DFT results

- isolated slab with 6 metal-atom layers built from bulk P42/nmc Hf₀.₅Zr₀.₅O₂ in the (001) orientation, indexed with a = 3.6 Å, b = 3.6 Å, c = 5.2 Å, Hf and Zr on alternating planes, each surface with 1 × (2 F in place of one O) per 26 Å²: r²SCAN+rVV10 (remark: not checked against measurements; the film left that phase as it relaxed, and what it became depends on the search) excess stress per face along the cell's 5.06 Å edge (positive if tensile) -5.48 N/m, excess stress per face perpendicular to the cell's 5.06 Å edge (positive if tensile) -4.66 N/m, magnitude of the shear excess stress per face along the cell's 5.06 Å edge 1.56 N/m
- a free-standing (001) film of 6 cation layers cut from polar orthorhombic (Pca21) ZrO2, polar axis c, with 1 × (O replaced by NH) on each face per 27 Å² cell, faces named by its polarization as cut: r²SCAN+rVV10 (remark: not checked against measurements; the film left that phase as it relaxed, and what it became depends on the search) excess stress per face along the cell's 5.06 Å edge (positive if tensile) -0.14 N/m, excess stress per face perpendicular to the cell's 5.06 Å edge (positive if tensile) 4.43 N/m, magnitude of the shear excess stress per face along the cell's 5.06 Å edge 4.80 N/m